Computed values

[r2SCAN] NiZrC (space group P-62m, hexagonal): field gradient Vzz (Zr) = 1.75 ×10²¹ V/m², field gradient's asymmetry (Zr) = 0.89, quadrupole coupling size (Zr) = 7.43 MHz, highest NQR line (Zr) = 2.00 MHz, field gradient Vzz (Ni) = 2.25 ×10²¹ V/m², field gradient's asymmetry (Ni) = 0.93
[r2SCAN] Tc2AgCsO8 (space group C2/m, monoclinic): field gradient Vzz (Cs) = -7.66 ×10²¹ V/m², field gradient's asymmetry (Cs) = 0.66, quadrupole coupling size (Cs) = 0.636 MHz, highest NQR line (Cs) = 0.130 MHz, field gradient Vzz (Ag) = 6.72 ×10²¹ V/m², field gradient's asymmetry (Ag) = 0.95
[r2SCAN] Sn2NiSc (space group Cmcm, orthorhombic): field gradient Vzz (Sc) = 2.44 ×10²¹ V/m², field gradient's asymmetry (Sc) = 0.36, quadrupole coupling size (Sc) = 13.0 MHz, highest NQR line (Sc) = 2.74 MHz, field gradient Vzz (Ni) = 1.49 ×10²¹ V/m², field gradient's asymmetry (Ni) = 0.53
[r2SCAN+rVV10] InCa4N (space group Cmcm, orthorhombic): field gradient Vzz (In) = -5.39 ×10²¹ V/m², field gradient's asymmetry (In) = 0.44, quadrupole coupling size (In) = 101 MHz, highest NQR line (In) = 16.5 MHz, field gradient Vzz (N) = 1.66 ×10²¹ V/m², field gradient's asymmetry (N) = 0.50